Calculated properties

| compound | space group | functional | bulk modulus [GPa] |
|---|---|---|---|
| cubic KNbN2 (potassium niobium nitride) | Fd-3m, cubic | PET-MAD-S 1.6+D3(BJ) (machine-learned potential) | 98 |
| cubic Cd7Al intermetallic | Fm-3m, cubic | PBEsol+D3(BJ)-ATM | 73 |